| Formula | Space group | System | Functional | Remark | Surface energy γ [J/m^2] |
|---|---|---|---|---|---|
| (001) CCl2F2 surface | Fdd2 | - | r2SCAN+rVV10 | - | 0.10 |
| Mg4HgSe5 | R3m | (11-20) surface | r2SCAN meta-GGA | - | 0.46 |
| (110) AuOSc3 surface | Imma | - | r2SCAN+rVV10 | - | 1.91 |
| (110) IrSbTe surface | P2_13 | - | r2SCAN meta-GGA | - | 1.36 |
| (023) AlO5Ti2 surface | Cmcm | - | r2SCAN meta-GGA | - | 0.92 |
| (110) BrCsF4 surface | Immm | - | r2SCAN+rVV10 | - | 0.28 |
| (010) MgO3Sn surface | Pnma | - | r2SCAN meta-GGA | - | 1.37 |
| (001) IrMo5V6 surface | Immm | - | r2SCAN meta-GGA | - | 2.94 |
| NaTlS3 | Cm | (111) surface | r2SCAN+rVV10 | - | 0.33 |
| Ca2CoIn8 | P4/mmm | (100) surface | r2SCAN meta-GGA | - | 0.72 |
| (111) AlBi2BrCl4Se2 surface | P-1 | - | r2SCAN+rVV10 | - | 0.30 |
| (10-17) rhombohedral K2O3Sn2 surface | - | - | r2SCAN+rVV10 | - | 0.55 |
| (110) AuSbTe surface | C2/c | - | r2SCAN+rVV10 | - | 0.40 |
| MoB | I41/amd | (114) surface | GGA-PBEsol | - | 3.32 |
| Sc2RhGa | P4/mmm | (001) surface | r2SCAN meta-GGA | - | 1.53 |
| (100) Ca3Nb2O8 surface | I4_1/a | - | r2SCAN meta-GGA | - | 0.85 |
| (110) CNb3Re2 surface | P4_132 | - | r2SCAN meta-GGA | - | 2.74 |
| (010) AsRuTe surface | P2_1/c | - | r2SCAN meta-GGA | - | 1.12 |
| SrZrO3 | Cmcm | (001) surface | r2SCAN meta-GGA | - | 1.21 |
| (110) HgI3Li surface | Cmc2_1 | - | r2SCAN+rVV10 | - | 0.19 |
| (11-20) Co4Ni3 surface | R3 | - | r2SCAN+rVV10 | - | 2.99 |
| (110) Au7Pt surface | Fm-3m | - | r2SCAN meta-GGA | - | 1.15 |
| (11-26) 3R-CaGe2 surface | - | - | r2SCAN+rVV10 | - | 1.13 |
| (110) B4NbV2 surface | Immm | - | r2SCAN meta-GGA | - | 3.02 |
| (001) HfRe5Ta4 surface | P4/mmm | - | r2SCAN meta-GGA | - | 3.41 |
| (100) BaO3 surface | Aea2 | - | r2SCAN+rVV10 | - | 0.55 |
| (101) Bi2CdSr surface | I4/mmm | - | r2SCAN+rVV10 | - | 0.66 |
| Mn3Co4Al | I4/mmm | (101) surface | r2SCAN meta-GGA | - | 2.65 |
| (112) CuGaMnS3 surface | Cm | - | r2SCAN meta-GGA | - | 0.59 |
| (201) O7Zn3Zr2 surface | Cmc2_1 | - | r2SCAN meta-GGA | - | 1.32 |
| (001) HHoS2 surface | P2_1/m | - | r2SCAN meta-GGA | - | 0.15 |
| (1-10) InS3Si surface | P1 | - | r2SCAN+rVV10 | may be polar | 0.53 |